Formula & Space group & Method & Electron conductivity effective mass [m₀] \\
\hline
CuPt-ordered GaAs₀.₅P₀.₅ & - & a thermal average over PBEsol's bands (fitted to HSE06's) & 0.17 \\
Cu2InBS4 & I-4 & a thermal average over PBEsol's bands (fitted to HSE06's) & 0.26 \\
CsCuAu2S2 & C2/m & a thermal average over PBEsol's bands (fitted to HSE06's, with spin-orbit coupling) & 0.36 \\
K₂AsS₃ & #12 & a thermal average over PBEsol's bands (fitted to HSE06's) & 1.17 \\
CsRb₂BP₂ & #15 & a thermal average over PBEsol's bands (fitted to HSE06's) & 0.53 \\